Computed values

[HSE06 hybrid DFT] Y3Al4Ge2 [P-62m]: calculated bandgap energy = 0.00 eV
[DD-r²SCANH] GaAl2PAs2 [P3m1], at 4 GPa: calculated bandgap energy = 1.99 eV
[vdW-DF3-opt1] AgBS2 [C2/c]: calculated bandgap energy = 1.37 eV
[rev-vdW-DF2] Hf3S2Se2Te2 [P3m1], -2.25% biaxial strain parallel to (0001): calculated bandgap energy = 0.00 eV
[HISS] Ag2ZnSiSTe3 [Cm]: calculated bandgap energy = 1.35 eV
[HSE06 hybrid DFT] D022 VNi3, -1.5% biaxial strain parallel to (001): calculated bandgap energy = 0.00 eV
[DFT (PBEsol)] Y4AgAl3 [Pmmm], at the lattice parameters of Sc4AgAl3: calculated bandgap energy = 0.00 eV
[GW (G0W0 from HSE06)] Ga3AlSb2As2 [Pmm2]: calculated bandgap energy = 1.03 eV
[r²SCAN+D3(BJ)] orthorhombic Cu2GeSe3: calculated bandgap energy = 0.00 eV [experiment: band gap = 0.78 eV (direct)]
[GW (G0W0 from PBE)] Mg2SSe [R-3m], -1% biaxial strain parallel to (0001): calculated bandgap energy = 3.24 eV
[GW (G0W0 from r²SCAN)] AuGeAs [R3m]: calculated bandgap energy = 1.08 eV
[HSE12s+SOC] Au7Rh [Fm-3m], on the lattice of Ir7Rh: calculated bandgap energy = 0.00 eV
[LAK] CsLiCdSe2 [I-4m2], at the lattice parameters of CsLiCdS2: calculated bandgap energy = 2.74 eV
[HSE06 hybrid DFT] MgLa4Zn [P4/mmm]: calculated bandgap energy = 0.00 eV
[HSE06 hybrid DFT] MoZn8 [I4/mmm], at the lattice parameters of MoPd8: calculated bandgap energy = 0.00 eV
[HSE06 hybrid DFT] RuTe5 [Cmmm], at 1.5 GPa: calculated bandgap energy = 0.00 eV